Computed values

Compound  Space group  Case  Functional  Minimum directional hole effective mass (G₀W₀) [m_0]  Maximum directional hole effective mass (G₀W₀) [m_0]  Assured DOS mass md* for holes from G₀W₀ [m_0]  p-type Fermi surface complexity factor Nv*K* from G0W0  Assured hole complexity factor (G0W0)
ordered Ba0.5Ca0.5In2AsP  P-3m1  start: r²SCAN, carriers: holes  G0W0@r²SCAN  0.07  0.54  0.26  1.9  1.9